* a regular Si-N bond near the interface of Si3N4 on the polar faces of Al0.25Ga0.75N, 1.1 Å into the amorphous Si3N4 from interface 2, the N face, (000-1), of Al0.25Ga0.75N against Si3N4, total charge 0, reaction: Si-N + H2 → Si-H + H-N: RPBE (remark: one path at one site in one model; the bonds that change differ from those named; not checked against measurements) initial-state energy on the reaction path, measured from the bare neutral site and isolated H2 0.51 eV, transition-state energy relative to the isolated neutral site and gas-phase H2 3.02 eV, formation energy of the final state from the neutral site and gas-phase H2 0.95 eV
* regular Si-N bond near the interface of nitrided SiO2 on Si0.75Ge0.25(110) strained to Si, 0.2 Å into the amorphous SiO2 from interface 1, total charge 0, reaction: Si-N + H2 → Si-H + H-N: HSE (remark: one path at one site in one model; may include a change elsewhere in the stack; not checked against measurements) initial-state energy on the reaction path, measured from the bare neutral site and isolated H2 1.13 eV, transition-state energy relative to the isolated neutral site and gas-phase H2 2.20 eV, formation energy of the final state from the neutral site and gas-phase H2 0.29 eV
* model 3 of an O vacancy near the interface of SiO2 on polar 4H-SiC faces, 0.6 Å into the amorphous SiO2 from interface 1, the Si face, (0001), of 4H-SiC against SiO2, total charge 0, reaction: Si-Si + H2 → Si-H + H-Si: HISS (remark: one path at one site in one model; not checked against measurements) initial-state energy on the reaction path, measured from the bare neutral site and isolated H2 0.00 eV, transition-state energy relative to the isolated neutral site and gas-phase H2 2.80 eV, formation energy of the final state from the neutral site and gas-phase H2 1.25 eV
* an O vacancy near the interface of Al2O3 on cation-terminated In0.5Ga0.5As(001), 2.0 Å into the amorphous Al2O3 from interface 1, the upper cation-terminated (001) face of In0.5Ga0.5As against Al2O3, total charge 0, reaction: the O vacancy + H2 → 2 H on its cations: RPBE (remark: one path at one site in one model; not checked against measurements) initial-state energy on the reaction path, measured from the bare neutral site and isolated H2 0.25 eV, transition-state energy relative to the isolated neutral site and gas-phase H2 0.93 eV, formation energy of the final state from the neutral site and gas-phase H2 -0.48 eV